Calculated properties

1. Ca2Pd3Si (R-3m), As substituting for Si, 1 in 4: HSE06 ΔE<sub>sub</sub> -0.14 eV
2. InGaAl3O8 (Cm): r2SCAN average nearest-neighbor distance around Ga (CN = 4) 1.896 angstrom, average nearest-neighbor distance around In (CN = 4) 2.026 angstrom
3. Sr<sub>6</sub>N<sub>2</sub>OF<sub>3</sub> (C2/m, no. 12): r2SCAN theoretical bandgap 0.00 eV
4. Ca<sub>2</sub>Rh<sub>3</sub>AlSi<sub>4</sub> (P-4m2, no. 115), neutral Va<sub>Si</sub> center (site 2 of 3), 30-atom cell, from the pure elements: r2SCAN E<sub>f</sub> 1.65 eV
5. YCo<sub>2</sub>Ga<sub>2</sub> (Cmme, no. 67), Ti<sub>Y</sub> center, 1 in 6: vdW-DF-cx near-Fermi-level density of states (DOS, window half-width ≈ 0.4 eV) 0.754 states/eV per atom
6. Hf4Zr3Ti3CuRh (R3m): PBEsol (remark: doubtful: the cell and its end members may not have kept one structure) E<sub>mix</sub> (ref. Hf<sub>4</sub>Zr<sub>3</sub>Ti<sub>3</sub>Rh<sub>2</sub> and Hf<sub>4</sub>Zr<sub>3</sub>Ti<sub>3</sub>Cu<sub>2</sub>, both R-3m) -4.115 meV atom⁻¹
7. CrPS<sub>3</sub>Te (C2/m, no. 12), two-dimensional (2D) nanosheet, 2 layers: r2SCAN IP 6.08 eV
8. Ni<sub>2</sub>CuIn (I-4m2, no. 119), neutral Va<sub>In</sub> center, 32-atom cell: HSE06 (remark: doubtful: the average over energy may be far from the value at the Fermi level itself, and can even change the other way) near-Fermi-level density of states (DOS, window half-width ≈ 0.4 eV) 0.432 states/eV per atom
9. Au<sub>4</sub>Ag<sub>4</sub>Sn (I4/mmm, no. 139), neutral Va<sub>Ag</sub> center, 27-atom cell, from the pure elements: r²SCAN+SOC (remark: doubtful: it includes the strain energy of another functional's geometry) E<sub>f</sub> 0.66 eV
10. AgGe<sub>2</sub>As<sub>3</sub> (Cc, no. 9), Se<sub>As</sub> center (site 1 of 3), 1 in 18: PBEsol theoretical energy gap between occupied and unoccupied states 0.000 eV
11. Pb2AsI (R3m), Sn substituting for As, 1 in 7: r2SCAN a-axis lattice constant 4.390 angstrom, lattice parameter c 24.67 angstrom, ⟨d<sub>NN</sub>⟩ (dopant site, 6-fold coordination) 3.088 angstrom, change in average atomic volume 1.124 %
12. Nb<sub>5</sub>Se<sub>4</sub> (I4/m, no. 87): r2SCAN a-axis lattice constant 9.940 angstrom, lattice parameter c 3.446 angstrom, density 7.613 g cm⁻³, nearest-neighbor distance averaged over all atoms 2.637 angstrom, average nearest-neighbor distance around Nb (CN = 7) 2.751 angstrom; vs experimental value: a = 9.868, c = 3.447 Å (Ti5Te4 type, single crystal, single-crystal X-ray diffraction)
13. ZrRhCuSi<sub>2</sub> (I-4m2, no. 119), neutral Zr<sub>Rh</sub> center, 25-atom cell, from the pure elements: SCAN (remark: doubtful: it includes the strain energy of another functional's geometry) E<sub>f</sub> 2.37 eV
14. A15 V<sub>3</sub>Pd, Ir<sub>V</sub> center, 1 in 24: r2SCAN a-axis lattice constant 4.781 angstrom, ⟨d<sub>NN</sub>⟩ (dopant site, 14-fold coordination) 2.783 angstrom, change in average atomic volume 0.037 %
15. MgBi2Te4 (R-3m), neutral Bi vacancy, 28-atom cell: r²SCAN+D3(BJ)-ATM (remark: doubtful: the moment doesn't fit the electron count, so bands are partly filled on this k-mesh) theoretical largest spacing between adjacent energy levels near the Fermi level 1.053 eV, theoretical energy gap between occupied and unoccupied states 0.000 eV
16. Ti<sub>3</sub>Pt<sub>2</sub>NiSi<sub>3</sub> (P3m1, no. 156): HSE06 a-axis lattice constant 4.066 angstrom, lattice parameter c 9.963 angstrom
17. Ag2Se (Pnma): LDA (remark: doubtful: it includes the strain energy of another functional's geometry) enthalpy of formation -0.02 eV per atom; vs experimental value: Ag2Se (P212121): formation enthalpy = -9 kcal/mol (298 K)
18. Au<sub>2</sub>Al (Pnma, no. 62), (001) slab, 8.9 Å film: MS-B86bl (remark: doubtful) near-Fermi-level density of states (DOS, window half-width ≈ 0.2 eV) 0.402 states/eV per atom
19. epsilon-nickel nitride, Co<sub>Ni</sub> center, 1 in 18: r²SCAN+rVV10 near-Fermi-level density of states (DOS, window half-width ≈ 0.4 eV) 0.715 states/eV per atom
20. In2AsSb (C2/m): r2SCAN near-Fermi-level density of states (DOS, window half-width ≈ 0.2 eV) 0.514 states/eV per atom
21. Rb<sub>4</sub>KNaAs<sub>2</sub> (P-6m2, no. 187): PBEsol near-Fermi-level density of states (DOS, window half-width ≈ 0.4 eV) 0.588 states/eV per atom
22. CaLaAgSi<sub>3</sub> (Fmmm, no. 69): BEEF-vdW near-Fermi-level density of states (DOS, window half-width ≈ 0.4 eV) 0.381 states/eV per atom
23. KGaSe<sub>2</sub> (C2/c, no. 15): PET-OMat-S (machine-learned potential) frequency of the lowest Γ-point optical mode (negative values denote imaginary frequencies) 25.68 cm^-1
24. Al<sub>5</sub>InSb<sub>6</sub> (P31m, no. 157): LDA (remark: doubtful: it includes the strain energy of another functional's geometry) enthalpy of formation -0.13 eV per atom